{"compound": "single Rh adatom at an Si-substituted A-type step of Rh(111), with every second edge atom replaced by Si", "method": "transition-state theory on PBEsol", "remark": "the same calculation in r2SCAN+rVV10 missed its lab check on barriers; the adatom is metastable, as it's lower once it enters or rearranges the surface; the added element's arrangement is assumed; the prefactor is assumed, and may be tenfold off; only a scale, as the barrier is under 3 kT", "exchange rate per path for step descent at 100 °C [s⁻¹]": 1.2e+11, "exchange rate per path for step descent at 250 °C [s⁻¹]": 2.8e+11, "exchange rate per path for step descent at 400 °C [s⁻¹]": 4.4e+11}